AlN with 6.25% cation-site Hf doping compensated by 2.08% cation-site vacancies in the layered-hexagonal (h-BN-type) phase, layers held planar, clamped to the wurtzite phase's (0001) plane at -1% biaxial strain, one quasi-random Al44Hf3N48 cell by HSE06 on r2SCAN+rVV10 geometries (remark: not checked against measurements) → highest filled level relative to the wurtzite film's (aligned at the anions) 0.05 eV, lowest empty level relative to the wurtzite film's (aligned at the anions) 0.00 eV
Al0.75Sc0.25N with 6.25% cation-site Zr doping compensated by 2.08% cation-site vacancies in the layered-hexagonal (h-BN-type) phase, layers held planar, clamped to the wurtzite phase's (0001) plane at -2% biaxial strain, one quasi-random Al32Sc12Zr3N48 cell by HSE06 on r2SCAN+rVV10 geometries (remark: not checked against measurements) → highest filled level relative to the wurtzite film's (aligned at the anions) 0.54 eV, lowest empty level relative to the wurtzite film's (aligned at the anions) -0.25 eV
AlN with dual cation substitution by Mg (16.7%) and Si (16.7%) in the layered-hexagonal (h-BN-type) phase, layers held planar, clamped to the wurtzite phase's (0001) plane at -1% biaxial strain, one quasi-random Al32Mg8Si8N48 cell by HSE06 on r2SCAN+rVV10 geometries (remark: not checked against measurements) → highest filled level relative to the wurtzite film's (aligned at the anions) 0.65 eV, lowest empty level relative to the wurtzite film's (aligned at the anions) 0.62 eV
AlN with dual cation substitution by Ca (16.7%) and Hf (16.7%) in the layered-hexagonal (h-BN-type) phase, layers held planar, clamped to the wurtzite phase's (0001) plane at -1% biaxial strain, one quasi-random Al32Ca8Hf8N48 cell by HSE06 on r2SCAN+rVV10 geometries (remark: not checked against measurements) → highest filled level relative to the wurtzite film's (aligned at the anions) 0.28 eV, lowest empty level relative to the wurtzite film's (aligned at the anions) -0.27 eV
AlN with dual cation substitution by Ca (16.7%) and Zr (16.7%) in the layered-hexagonal (h-BN-type) phase, layers held planar, clamped to the wurtzite phase's (0001) plane at +1% biaxial strain, one quasi-random Al32Ca8Zr8N48 cell by HSE06 on r2SCAN+rVV10 geometries (remark: not checked against measurements) → highest filled level relative to the wurtzite film's (aligned at the anions) 0.42 eV, lowest empty level relative to the wurtzite film's (aligned at the anions) -0.57 eV